Simulation summary

compound & space group & system & method & result \\
\hline
Sc$_4$YN$_5$ & C2/m & - & HSE03 & calculated largest energy gap near the Fermi level 0.770 eV; calculated electronic gap between occupied and empty levels 0.770 eV \\
Sn2GeSi & C2/m & (001) surface, 7.5 Å film, hydrogen-capped & PBE+D3 & ionization potential (IP) 4.84 eV \\